Simulation summary

- BeBrCl (Ima2), +1% uniaxial strain along [001]: GLLB-SC (remark: doubtful) hole mass (harmonic mean over directions) 1.833 m_e